[PBE] Mg₇SiN₆ [#72], +0.8% equibiaxial strain in (001): lattice constant a = 5.533 Å, unit-cell edge length b = 10.36 Å, lattice constant c = 11.41 Å, crystallographic density D_x = 2.867 g cm⁻³, mean nearest-neighbor separation = 1.995 Å, minimum first-shell distance around N = 1.766 Å
[r2SCAN] fluorite calcium fluoride, -1% equibiaxial strain in (111): static relative permittivity = 7; vs experimental value: unstrained CaF2 (Fm-3m): static permittivity 6.7